ωB97M-V//ωB97X-D3(BJ) predicts that the gas-phase dissociation HfCl(NMe2) → Hf(NMe2) + Cl (remark: not checked against measurements; the spin-orbit correction may lower a closed shell slightly too much) has a bond dissociation energy D_0 of 5.24 eV.
PBE0-D3(BJ)//ωB97X-D3(BJ) predicts that the gas-phase dissociation NiCpH → NiCp + H (remark: not checked against measurements) has a bond dissociation energy D_0 of 2.80 eV.
B2GP-PLYP-D3(BJ)//ωB97X-D3(BJ) gives the gas-phase dissociation GaMe2(NiPr2) → GaMe2 + NiPr2 (remark: not checked against measurements) a bond dissociation energy D_0 of 3.44 eV.
ωB97M-V//ωB97X-D3(BJ) gives the gas-phase dissociation Si(OMe)3(OCH2CF3) → Si(OMe)2(OCH2CF3) + OCH3 (remark: not checked against measurements) a bond dissociation energy D_0 of 5.37 eV.